Computed values

formula; symmetry; case; theory; remark; relative energy E_rel (reference: P21/m ordering) [meV atom⁻¹]
BiSbSe3; Pm; -; HSE06; doubtful: it includes the strain energy of another functional's geometry; -3.303
TeAsI; Cm; ordered, space group Pm, 50% unlike pairs; MACE-MPA-0+D3(BJ) (machine-learned potential); -; -3.606